Task: estimate the PBE0-D3(BJ) on r²SCAN+rVV10 geometries result for the reaction Si-O + H2S → Si-SH + H-O of one molecule with one Si-O bond in amorphous SiO2 (at one 1.63 Å bond picked for a low transition state, with the attacked Si bonded to 4 O, and the leaving O to 2 Si at an angle of 117° to the bond) (remark: barely checked against measurements; a learned potential made the glass; probably about 0.2 eV too low, to judge by coupled cluster on molecules).
Answer: reaction barrier measured from the free molecule and the empty glass 1.11 eV and E_a (from the molecule's lowest state next to the bond) 1.37 eV

Q: What does HSE06-D3(BJ)//r²SCAN+rVV10 give for the reaction [C2H3O2]* + Hf(MeCp)2Me2 → Me* + [C2H3O2]Hf(MeCp)2Me (Hf(MeCp)2Me2 = dimethylbis(methylcyclopentadienyl)hafnium) at a full inhibitor layer of acetic acid (bound by AcOH + NH2* → C2H3O2* + NH3; 4.3 per nm²) on amorphous Si3N4 with 4.3 NH2 and 4.3 NH per nm² (1.16 nm² cell) (remark: not checked against measurements; an unconfirmed saddle; its edge-sharing tetrahedra may be unusually reactive; one patch of a glass that a learned potential made; the slab has a lower form)?
A: The ΔE‡ relative to the separated reactants is 1.60 eV and the E_TS − E_IS, with the adsorbed state as initial state (IS) is 2.59 eV.

Q: What does optB88-vdW//r²SCAN+rVV10 give for the reaction Mo(PhEt)2 → C16H19Mo* + H* (by C-H scission; Mo(PhEt)2 = bis(ethylbenzene)molybdenum) at a full inhibitor layer of (dimethylamino)trimethylsilane (bound by SiMe3(NMe2) → SiC5H14N* + ½ H2; 2.0 per nm²), less one molecule per cell, on W(110) (clean surface) (A = 1.48 nm² per cell) (remark: not checked against measurements; a structure isn't fully relaxed)?
A: The ΔE‡ relative to the separated reactants is -1.87 eV, the ΔE_TS = E_TS(with inhibitor) − E_TS(without inhibitor), best site on each surface is 1.02 eV and the reaction energy before product desorption, relative to the separated reactants is -2.79 eV.

Task: estimate the optB88-vdW//r²SCAN+rVV10 result for the reaction Ru(chd)(CO)3 → Ru(chd)(CO)2* + CO* (Ru(chd)(CO)3 = tricarbonyl(1,3-cyclohexadiene)ruthenium) at a full inhibitor layer of ethanol (bound by EtOH → C2H5O* + ½ H2; 5.7 per nm²) on Ru(0001) (clean surface) (A = 1.57 nm² per cell) (remark: not checked against measurements; the inhibitors move aside, over an unknown barrier; the top may be a constrained point on the way into the layer).
Answer: ΔE‡ relative to the separated reactants 0.24 eV and ΔE_TS = E_TS(with inhibitor) − E_TS(without inhibitor), best site on each surface 3.47 eV

Q: What does rev-vdW-DF2//r²SCAN+rVV10 give for the reaction O-[C3H9Si]* + GaCl3 → O-GaCl2* + [C3H9Si]Cl at a full inhibitor layer of (dimethylamino)trimethylsilane (bound by SiMe3(NMe2) + H* → SiC3H9* + C2H7N; 2.7 per nm²) on amorphous Al₂O₃ with 7.2 OH/nm² (A = 1.11 nm² per cell) (remark: not checked against measurements; one patch of a glass that a learned potential made; the slab has a lower form)?
A: The ΔE‡ relative to the separated reactants is 0.42 eV, the E_TS − E_IS, with the adsorbed state as initial state (IS) is 1.47 eV, the reaction energy before product desorption, relative to the separated reactants is 0.09 eV and the reaction energy from the separated reactants to the separated products is 0.23 eV.